First-principles data

4H-SiC, vanadium atom occupying a silicon lattice site paired with a chlorine atom occupying a carbon lattice site, 4H polytype, charge +3, spin 1/2, on the quasi-cubic site of C and the quasi-cubic site of Si, about Cs symmetry, nucleus: V with 4 C at 1.88 to 2.22 Å, 1 Cl at 2.47 Å and 3 Si at 2.57 to 2.62 Å, part of the defect and with the most spin by DD-PBE0 on HSE06 geometries (remark: transition-metal guests' couplings missed their lab check; the orbital term is left out, and may be large) -> ⁵¹V isotropic HFCC -111 MHz, dipolar ⁵¹V hyperfine coupling T (A∥ = a_iso + 2T) -86.2 MHz
Ge, vanadium on a lattice site, at the measured lattice, charge -1, spin 1, about Td symmetry, nucleus: V with 4 Ge at 2.46 to 2.47 Å, part of the defect and with the most spin by PBEsol on HSE06 geometries (remark: transition-metal guests' couplings missed their lab check; the orbital term is left out, and may be large) -> ⁵¹V isotropic HFCC -33.3 MHz, dipolar ⁵¹V hyperfine coupling T (A∥ = a_iso + 2T) 0.00 MHz